## monoclinic Ag2Ga2Te3Se (C2)
r2SCAN results
electronic permittivity by r2SCAN: 9.43

## Eu3HgO (Pm-3m), (110) surface
r2SCAN+rVV10 results
surface energy: 0.86 J/m²

## La2Pd5Ge2 (P4/mmm)
r2SCAN results
bulk modulus: 112 GPa

## tetragonal Cu8Zn16GaAl7S32 (I-42m)
B3LYP results
energy of formation: -1.04 eV per atom

## Tb10In3Sb3 (P-62m)
r2SCAN+rVV10 results
share of the equilibrium shape on {0001}: 9.1 %

## tetragonal Mg2MoO4 (P4_122)
r2SCAN+U results
density: 4.39 g/cm³
energy above competing phases: 30 meV/atom

## orthorhombic TcIr2 (Cmcm), (001) facet
r2SCAN results
surface energy: 2.83 J/m²

## orthorhombic Pt2Te (Pnma)
r2SCAN results
bulk modulus: 125 GPa

## monoclinic BaTe2F10 (C2/c)
HSE06 results
calculated least direct gap: 6.74 eV

## orthorhombic Zr3BeO (Cmcm)
r2SCAN results
energy of formation: -1.27 eV per atom

## PdAg8Ge7Si8P24 (Cm)
r2SCAN results
energy of formation: -0.08 eV per atom

## orthorhombic AuGa (Pnma)
r2SCAN results
density: 12.48 g/cm³
energy above competing phases: -19 meV/atom
cohesive energy: 3.35 eV/atom
states at Fermi level: 0.24 per eV per atom